Within LAK on r2SCAN geometries, an O atom (bonded to 1 In and 3 Zn; 2.85 Å from the defect) at an O vacancy holding one H (charge +1; as H on metal; the missing O was bonded to 1 In and 3 Zn; nearest metals Zn at 1.9 Å, Zn at 2.0 Å, Zn at 2.2 Å, In at 2.4 Å and Zn at 3.0 Å) in amorphous In-Zn oxide (In:Zn = 1:1) (remark: such values missed their lab check; a learned potential made the glass; the sign means little, as η is near 1) is found to have an oxygen-17 quadrupolar coupling C_Q of 1.87 MHz.
A Si atom (in SiH3; bonded to 3 H, and to O of the surface) of reacted trisilylamine (split into SiH3 (on O) and H6NSi2 (on Zr)) on pristine (-111) facet of m-ZrO₂ (coverage 0.75 per nm²) was studied in r2SCAN ΔSCF on r2SCAN+rVV10 geometries (remark: its lab check passed, but had no case like this; other products may be lower), where its Si 2p3/2 core-level binding energy (CLBE, from the surface's pre-adsorption vacuum level, aligned to one measured peak) equals 106.44 eV.
one He atom on free-standing graphene with a 21.8° tilt boundary of pentagons and heptagons was studied in rev-vdW-DF2 on r2SCAN+rVV10 geometries (remark: r2SCAN+rVV10 missed its lab check on the few such cases measured; partly strain, at r2SCAN+rVV10's lattice constant), where its potential energy at the permeation saddle point relative to infinite gas–sheet separation equals 5.45 eV and its energy barrier E_b for crossing the membrane from the physisorption well equals 5.48 eV.
fcc Cu Σ5(310)[001] STGB (Te on a host site at the boundary) (one Te atom per 0.20 nm² of boundary, pulled along its normal at 0 K with the lateral lattice held, 40-site bicrystal 3.6 Å across at its narrowest with boundaries 12 Å apart, strain counted from the clean bicrystal's length, tension positive) was studied in r2SCAN (remark: not fully relaxed), where its stress along the loading direction at 15.75% strain equals 7.1 GPa, its stress along the loading direction at 16.5% strain equals 7.0 GPa and its stress along the loading direction at 18% strain equals 6.6 GPa.
the gas-phase dissociation InCl2(OtBu)⁻ → InCl(OtBu)⁻ + Cl was studied in ωB97M-V//ωB97X-D3(BJ) (remark: not checked against measurements), where its dissociation energy at 0 K equals 2.85 eV.
Cu(C₂H₄NO₂)(H₂O)₃⁺ (aq) (square pyramidal, doublet, ligand bound by 1 O on N and 1 carbonyl O, protonated at amide N; ligand, in any protonation state: acetohydroxamate) was studied in ωB97M-V/SMD//B3LYP-D4 with no outer waters, where its Wiberg bond order from Cu to the ligand's O on N equals 0.28, its Wiberg bond order from Cu to the ligand's carbonyl O equals 0.23, its minimum Cu–water Wiberg bond order equals 0.06 and its maximum Cu–OH₂ Wiberg bond index equals 0.16.
TaF3 adsorbed on Si-terminated TaSi2(10-12) was studied in rev-vdW-DF2 (remark: this method missed its lab check on binding energies; some starts fell apart, so it may be short-lived), where its Gibbs adsorption energy within the harmonic approximation at 200 °C and 10 Pa equals -1.74 eV, its Gibbs adsorption energy within the harmonic approximation at 300 °C and 10 Pa equals -1.47 eV and its Gibbs adsorption energy within the harmonic approximation at 400 °C and 10 Pa equals -1.21 eV.
alpha-cristobalite SiO₂(101) initially bearing 4.9 × 10¹⁴ F/cm², with one O replaced by 2 F at each of 0.6 × 10¹⁴ sites/cm² (1.63 nm² cell) was studied in rev-vdW-DF2//r2SCAN+rVV10, where its modification-induced vacuum level shift, measured against the potential deep inside the slab equals 0.03 eV.
Within PBE0-D3(BJ)//ωB97X-D3(BJ), the gas-phase dissociation InMe2(NHtBu) → InMe2 + NHtBu (remark: not checked against measurements) is found to have a 0 K bond dissociation energy of 2.86 eV.
Within PBEsol, Mg at the Σ9 symmetric tilt boundary with GB plane (114) and tilt axis [1-10] in bcc Mo (one solute atom per 0.84 nm²) (remark: the same calculation in r2SCAN missed its lab check) is found to have an E_seg at the most favorable segregation site, relative to a substitutional site in bulk Mo (negative if bound) of -1.06 eV.
Within PBE0-D3(BJ), the gas-phase reaction BMe2(NEtMe) → BMe2(NHMe) + C2H4 is found to have an imaginary frequency of the transition state (absolute value) of 998 cm-1, an internuclear distance of the partially broken C-H bond in the activated complex of 1.786 Å, an internuclear distance of the partially broken N-C bond in the activated complex of 1.653 Å and a N-H distance of the forming bond at the TS of 1.113 Å.
An Al_W center in WN (No. 221) (rich limits set by the pure elements or spontaneous vacancies, ignoring other compounds) was studied in r2SCAN (remark: not checked against measurements), where its solution energy of Al under W-rich conditions, relative to bulk Al equals 0.63 eV and its solution energy of Al under N-rich conditions, relative to bulk Al equals -0.33 eV.